r2SCAN+rVV10 gives C<sub>16</sub>H<sub>16</sub>O<sub>3</sub> in P-1 an elastic stiffness constant C<sub>44</sub> of 10.0 GPa, an elastic stiffness constant C<sub>55</sub> of 2.9 GPa, an elastic stiffness constant C<sub>66</sub> of 5.2 GPa, an elastic stiffness constant C<sub>14</sub> of -1.1 GPa, an elastic stiffness constant C<sub>15</sub> of 1.2 GPa and an elastic stiffness constant C<sub>16</sub> of -0.7 GPa.

r²SCAN gives SrIn(BO<sub>3</sub>)<sub>2</sub> in R-3 an elastic stiffness constant C<sub>11</sub> of 191 GPa, an elastic stiffness constant C<sub>12</sub> of 81.8 GPa, an elastic stiffness constant C<sub>13</sub> of 74.8 GPa, an elastic stiffness constant C<sub>33</sub> of 106 GPa, an elastic stiffness constant C<sub>44</sub> of 37.9 GPa and an elastic stiffness constant C<sub>14</sub> of 17.6 GPa.

r²SCAN predicts that LaRhAs in P-6m2 has an elastic stiffness constant C<sub>11</sub> of 176 GPa, an elastic stiffness constant C<sub>12</sub> of 133 GPa, an elastic stiffness constant C<sub>13</sub> of 66.0 GPa, an elastic stiffness constant C<sub>33</sub> of 133 GPa and an elastic stiffness constant C<sub>44</sub> of 31.3 GPa.

r²SCAN gives La<sub>3</sub>YSc<sub>4</sub>O<sub>12</sub> in Pm an elastic stiffness constant C<sub>46</sub> of -3.5 GPa.

r²SCAN gives CoNi<sub>5</sub> in P4/mmm an elastic stiffness constant C<sub>11</sub> of 415 GPa, an elastic stiffness constant C<sub>12</sub> of 86.1 GPa, an elastic stiffness constant C<sub>13</sub> of 171 GPa, an elastic stiffness constant C<sub>33</sub> of 320 GPa, an elastic stiffness constant C<sub>44</sub> of 146 GPa and an elastic stiffness constant C<sub>66</sub> of 52.4 GPa.

r²SCAN gives In<sub>5</sub>Ga<sub>2</sub> in P-1 an elastic stiffness constant C<sub>24</sub> of -4.5 GPa, an elastic stiffness constant C<sub>25</sub> of 0.0 GPa, an elastic stiffness constant C<sub>26</sub> of 0.7 GPa, an elastic stiffness constant C<sub>34</sub> of -5.8 GPa, an elastic stiffness constant C<sub>35</sub> of 0.2 GPa and an elastic stiffness constant C<sub>36</sub> of -1.1 GPa.

r²SCAN predicts that Rh5Sb in Cmmm has an elastic stiffness constant C<sub>44</sub> of 135 GPa, an elastic stiffness constant C<sub>55</sub> of 127 GPa and an elastic stiffness constant C<sub>66</sub> of 114 GPa.

r²SCAN predicts that La<sub>3</sub>Y<sub>4</sub>Ag in P4/mmm has an elastic stiffness constant C<sub>11</sub> of 75.6 GPa, an elastic stiffness constant C<sub>12</sub> of 9.9 GPa, an elastic stiffness constant C<sub>13</sub> of 28.1 GPa, an elastic stiffness constant C<sub>33</sub> of 58.5 GPa, an elastic stiffness constant C<sub>44</sub> of 34.2 GPa and an elastic stiffness constant C<sub>66</sub> of 23.3 GPa.

r²SCAN predicts that IrAu<sub>8</sub> in I4/mmm has an elastic stiffness constant C<sub>11</sub> of 198 GPa, an elastic stiffness constant C<sub>12</sub> of 149 GPa, an elastic stiffness constant C<sub>13</sub> of 165 GPa, an elastic stiffness constant C<sub>33</sub> of 181 GPa, an elastic stiffness constant C<sub>44</sub> of 28.7 GPa and an elastic stiffness constant C<sub>66</sub> of 8.8 GPa.

r2SCAN+rVV10 gives Sr<sub>2</sub>Ag<sub>2</sub>SbP in P-6m2 an elastic stiffness constant C<sub>11</sub> of 130 GPa, an elastic stiffness constant C<sub>12</sub> of 51.5 GPa, an elastic stiffness constant C<sub>13</sub> of 26.2 GPa, an elastic stiffness constant C<sub>33</sub> of 68.5 GPa and an elastic stiffness constant C<sub>44</sub> of 30.2 GPa.

r²SCAN predicts that Ba<sub>6</sub>RhPtAu in P-31c has an elastic stiffness constant C<sub>11</sub> of 34.4 GPa, an elastic stiffness constant C<sub>12</sub> of 15.9 GPa, an elastic stiffness constant C<sub>13</sub> of 12.9 GPa, an elastic stiffness constant C<sub>33</sub> of 31.0 GPa, an elastic stiffness constant C<sub>44</sub> of 8.8 GPa and an elastic stiffness constant C<sub>15</sub> of 1.0 GPa.

r2SCAN+rVV10 predicts that GeAsTe<sub>2</sub> in Pmmm has an elastic stiffness constant C<sub>11</sub> of 96.8 GPa, an elastic stiffness constant C<sub>12</sub> of 69.8 GPa, an elastic stiffness constant C<sub>13</sub> of 17.3 GPa, an elastic stiffness constant C<sub>22</sub> of 97.9 GPa, an elastic stiffness constant C<sub>23</sub> of 17.8 GPa and an elastic stiffness constant C<sub>33</sub> of 145 GPa.

r2SCAN+rVV10 gives GeI2 in R-3m an elastic stiffness constant C<sub>11</sub> of 43.3 GPa, an elastic stiffness constant C<sub>12</sub> of 12.5 GPa, an elastic stiffness constant C<sub>13</sub> of 8.4 GPa, an elastic stiffness constant C<sub>33</sub> of 24.3 GPa, an elastic stiffness constant C<sub>44</sub> of 5.9 GPa and an elastic stiffness constant C<sub>14</sub> of -0.4 GPa.

r²SCAN predicts that Cu3Ga3SiSe8 in P-4 has an elastic stiffness constant C<sub>16</sub> of 0.2 GPa.

r²SCAN gives V<sub>6</sub>MnSi in Pm-3 an elastic stiffness constant C<sub>11</sub> of 328 GPa, an elastic stiffness constant C<sub>12</sub> of 94.3 GPa and an elastic stiffness constant C<sub>44</sub> of 99.0 GPa.

r2SCAN+rVV10 predicts that La6Bi2Sb3Se in C2/m has an elastic stiffness constant C<sub>46</sub> of -9.1 GPa.

r²SCAN gives Ag<sub>3</sub>In(AsO<sub>4</sub>)<sub>2</sub> in C2/m an elastic stiffness constant C<sub>44</sub> of 13.8 GPa, an elastic stiffness constant C<sub>55</sub> of 18.1 GPa, an elastic stiffness constant C<sub>66</sub> of 15.5 GPa, an elastic stiffness constant C<sub>15</sub> of 10.1 GPa, an elastic stiffness constant C<sub>25</sub> of 8.5 GPa and an elastic stiffness constant C<sub>35</sub> of 2.2 GPa.

r²SCAN predicts that LaMgPd<sub>4</sub>Ga<sub>2</sub> in R-3m has an elastic stiffness constant C<sub>11</sub> of 169 GPa, an elastic stiffness constant C<sub>12</sub> of 101 GPa, an elastic stiffness constant C<sub>13</sub> of 75.2 GPa, an elastic stiffness constant C<sub>33</sub> of 139 GPa, an elastic stiffness constant C<sub>44</sub> of 24.7 GPa and an elastic stiffness constant C<sub>14</sub> of -9.1 GPa.

r²SCAN predicts that KCO<sub>2</sub>N<sub>5</sub> in P2<sub>1</sub>/c has an elastic stiffness constant C<sub>11</sub> of 23.0 GPa, an elastic stiffness constant C<sub>12</sub> of 15.1 GPa, an elastic stiffness constant C<sub>13</sub> of 15.6 GPa, an elastic stiffness constant C<sub>22</sub> of 22.8 GPa, an elastic stiffness constant C<sub>23</sub> of 9.2 GPa and an elastic stiffness constant C<sub>33</sub> of 22.6 GPa.

r²SCAN predicts that Y<sub>3</sub>Ag<sub>4</sub>Al<sub>2</sub> in C2/m has an elastic stiffness constant C<sub>11</sub> of 120 GPa, an elastic stiffness constant C<sub>12</sub> of 63.1 GPa, an elastic stiffness constant C<sub>13</sub> of 50.8 GPa, an elastic stiffness constant C<sub>22</sub> of 147 GPa, an elastic stiffness constant C<sub>23</sub> of 58.0 GPa and an elastic stiffness constant C<sub>33</sub> of 114 GPa.

r²SCAN gives CaPd<sub>2</sub>O<sub>4</sub> in I4<sub>1</sub>/a an elastic stiffness constant C<sub>16</sub> of 23.0 GPa.

r²SCAN gives Sr<sub>6</sub>CdSn(BO<sub>3</sub>)<sub>6</sub> in R-3 an elastic stiffness constant C<sub>11</sub> of 125 GPa, an elastic stiffness constant C<sub>12</sub> of 44.1 GPa, an elastic stiffness constant C<sub>13</sub> of 66.5 GPa, an elastic stiffness constant C<sub>33</sub> of 190 GPa, an elastic stiffness constant C<sub>44</sub> of 47.8 GPa and an elastic stiffness constant C<sub>14</sub> of -0.4 GPa.

r²SCAN gives Ba<sub>2</sub>IrPtIn<sub>4</sub> in Amm2 an elastic stiffness constant C<sub>44</sub> of 25.0 GPa, an elastic stiffness constant C<sub>55</sub> of 27.0 GPa and an elastic stiffness constant C<sub>66</sub> of 48.8 GPa.

r2SCAN+rVV10 gives C<sub>12</sub>H<sub>8</sub>CuN<sub>2</sub>O<sub>4</sub> in Cc an elastic stiffness constant C<sub>46</sub> of 13.1 GPa.

r²SCAN predicts that CaPdF<sub>6</sub> in R-3 has an elastic stiffness constant C<sub>11</sub> of 35.9 GPa, an elastic stiffness constant C<sub>12</sub> of 1.8 GPa, an elastic stiffness constant C<sub>13</sub> of 20.3 GPa, an elastic stiffness constant C<sub>33</sub> of 54.5 GPa, an elastic stiffness constant C<sub>44</sub> of 31.6 GPa and an elastic stiffness constant C<sub>14</sub> of -14.1 GPa.

r²SCAN predicts that Ti<sub>3</sub>TaNi<sub>2</sub> in P4/mmm has an elastic stiffness constant C<sub>11</sub> of 233 GPa, an elastic stiffness constant C<sub>12</sub> of 104 GPa, an elastic stiffness constant C<sub>13</sub> of 154 GPa, an elastic stiffness constant C<sub>33</sub> of 172 GPa, an elastic stiffness constant C<sub>44</sub> of 71.1 GPa and an elastic stiffness constant C<sub>66</sub> of 30.0 GPa.

r²SCAN predicts that SrB2S4 in P21/c has an elastic stiffness constant C<sub>11</sub> of 84.8 GPa, an elastic stiffness constant C<sub>12</sub> of 34.3 GPa, an elastic stiffness constant C<sub>13</sub> of 31.0 GPa, an elastic stiffness constant C<sub>22</sub> of 111 GPa, an elastic stiffness constant C<sub>23</sub> of 30.8 GPa and an elastic stiffness constant C<sub>33</sub> of 92.6 GPa.

r2SCAN+U predicts that ZnFe(CO<sub>3</sub>)<sub>2</sub> in P-1 has an elastic stiffness constant C<sub>44</sub> of 44.5 GPa, an elastic stiffness constant C<sub>55</sub> of 39.5 GPa, an elastic stiffness constant C<sub>66</sub> of 49.0 GPa, an elastic stiffness constant C<sub>14</sub> of -17.2 GPa, an elastic stiffness constant C<sub>15</sub> of -3.3 GPa and an elastic stiffness constant C<sub>16</sub> of -1.8 GPa.

r²SCAN gives CaLaPd8B2 in P6/mmm an elastic stiffness constant C<sub>11</sub> of 227 GPa, an elastic stiffness constant C<sub>12</sub> of 110 GPa, an elastic stiffness constant C<sub>13</sub> of 84.3 GPa, an elastic stiffness constant C<sub>33</sub> of 260 GPa and an elastic stiffness constant C<sub>44</sub> of 43.8 GPa.

r²SCAN predicts that SrNiAs in P6<sub>3</sub>/mmc has an elastic stiffness constant C<sub>11</sub> of 147 GPa, an elastic stiffness constant C<sub>12</sub> of 64.9 GPa, an elastic stiffness constant C<sub>13</sub> of 39.1 GPa, an elastic stiffness constant C<sub>33</sub> of 106 GPa and an elastic stiffness constant C<sub>44</sub> of 36.0 GPa.

r²SCAN gives Ba<sub>2</sub>Sc<sub>2</sub>O<sub>5</sub> in Pbam an elastic stiffness constant C<sub>11</sub> of 183 GPa, an elastic stiffness constant C<sub>12</sub> of 51.5 GPa, an elastic stiffness constant C<sub>13</sub> of 82.1 GPa, an elastic stiffness constant C<sub>22</sub> of 169 GPa, an elastic stiffness constant C<sub>23</sub> of 102 GPa and an elastic stiffness constant C<sub>33</sub> of 156 GPa.

r²SCAN predicts that Ca<sub>4</sub>Pd<sub>5</sub>P<sub>5</sub> in Cmcm has an elastic stiffness constant C<sub>44</sub> of 37.4 GPa, an elastic stiffness constant C<sub>55</sub> of 36.7 GPa and an elastic stiffness constant C<sub>66</sub> of 49.2 GPa.